Crystal; Symmetry; Case; Theory; Remark; Result
(100)-oriented tetragonal LaBiO₂Te surface; I4mm, No. 107; 8.1 Å film; HSE06 hybrid DFT; -; computed smallest direct gap 2.074 eV
(112̄0)-oriented trigonal Cs₂Y₂S₃Te surface; P3m1, No. 156; 6.2 Å film; HSE06 hybrid DFT; -; "mean distance to the nearest neighbour 2.862 Å; distance between the film's outermost nuclei 5.726 Å; shortest distance between two atoms 2.568 Å"
YNi₂Ge; -; (101̄0) thin film, about 10 Å thick (on the ordered crystal's own axes), with Au for the outermost Ni; HSE06 hybrid DFT; -; computed band gap 0.0 eV
orthorhombic MnAu₅Ni₆; Pmm2, No. 25; -; GGA-PBEsol; -; "density 14.24 g/cm³; mean distance to the nearest neighbour 2.543 Å; lattice constant a 2.737 Å; lattice constant b 4.331 Å; lattice constant c 13.69 Å; mean distance from Au to its 12 nearest neighbours 2.727 Å"
Rh2Ge; -; (100) film, about 11 Å thick, with Co for the outermost Rh; HSE06 hybrid DFT; -; "density of states within about 0.2 eV of the Fermi level 0.357 states/eV per atom; spin polarisation near the Fermi level -5.69 %; largest spin moment on one atom 2.048 μB"
(111)-oriented L12 PtCu₃ surface; -; 4.2 Å film; GGA-PBEsol; doubtful; density of states within about 0.2 eV of the Fermi level 0.481 states/eV per atom
Fe3CoPd4Mn4Ni4; P2/m; -; GGA-PBEsol; doubtful; "mean distance from Co to its 12 nearest neighbours 2.517 Å; mean distance from Fe to its 12 nearest neighbours 2.520 Å"
monoclinic Mg₂HfTi₃O₁₀; Cm, No. 8; -; GGA-PBEsol; -; volume 12 Å³/atom
(100)-oriented tetragonal MgTl₂SiTe₄ surface; I4̄2m, No. 121; 8.3 Å film; r2SCAN meta-GGA; -; surface energy 0.2 J/m2
(101)-oriented tetragonal Ta₆Mo surface; I4/mmm, No. 139; 9.6 Å film; optPBE-vdW; -; density of states within about 0.2 eV of the Fermi level 0.923 states/eV per atom
rhombohedral Ti₇MoC₄; R3m, No. 160; neutral titanium self-interstitial, 24-atom cell; r2SCAN meta-GGA; -; density of states within about 0.4 eV of the Fermi level 0.578 states/eV per atom
trigonal CsK₂At₃; P3̄m1, No. 164; -; MS-PBEl; -; mean electron effective mass 0.31 m_e
double perovskite NaLa₂RuO₆; -; calcium-on-sodium substitution, 1 in 4; HSE06 hybrid DFT; "not the ground state; doubtful: the cell's symmetry or starting geometry may have kept it from a lower structure"; substitution energy -2.3 eV
TlBi2Cl7; P-1; -; HSE06 hybrid DFT; -; "computed widest gap near the Fermi level 3.956 eV; computed gap between filled and empty levels 3.956 eV"
orthorhombic CsMg₂Hg₂As₃; Pmmm, No. 47; -; r²SCANh; -; computed band gap 0.7 eV
trigonal MgTa₃Fe₈; P3m1, No. 156; neutral tantalum monovacancy (next to 12 Fe, 1 Mg and 3 Ta), 36-atom cell, from the pure elements; r2SCAN meta-GGA; doubtful: it includes the strain energy of another functional's geometry; formation energy 2.5 eV